Calculated properties

crystal; space group; functional; result
Sc2Mg2CuAgAu2; P-4m2; DFT (r2SCAN); "number of 5d electrons per gold atom in filled states 9.7; normalized first moment of the occupied Au 5d projected density of states about EF -5.19 eV"
FeNi14Sb; P4/mmm; DFT (r2SCAN); formation energy -0.01 eV/atom
BaCa2MgPt; P4/mmm; DFT (r2SCAN); total magnetic moment per atom 0.15 μB per atom
Zr2CuC; Cmcm; DFT (r2SCAN); "Zr–C nearest-neighbor distance 2.30 Å; dNN(Cu–Cu) 2.65 Å"
Ni2IrTe6; C2/m; r²SCAN+rVV10; "11 component of the elastic stiffness tensor in Voigt notation 150 GPa; 12 component of the elastic stiffness tensor in Voigt notation 49.0 GPa; 13 component of the elastic stiffness tensor in Voigt notation 32.5 GPa; 22 component of the elastic stiffness tensor in Voigt notation 145 GPa; 23 component of the elastic stiffness tensor in Voigt notation 25.1 GPa; 33 component of the elastic stiffness tensor in Voigt notation 56.0 GPa"
VGe2; I4/mmm; DFT (r2SCAN); "shear modulus G 115 GPa; Young's modulus 273 GPa; lateral contraction ratio ν 0.19; ρ_calc 7.50 g/cm³; bulk modulus B 145 GPa; AU 0.92"
Ba3LaLuS6; R-3c; hybrid DFT (HSE06); "calculated smallest valence-to-conduction band separation at the same k-point 3.19 eV; calculated band gap in the presence of spin-orbit coupling 3.09 eV"
Cd3(PO4)2; P21/c; hybrid DFT (HSE06); "calculated smallest valence-to-conduction band separation at the same k-point 4.60 eV; calculated band gap in the presence of spin-orbit coupling 4.06 eV"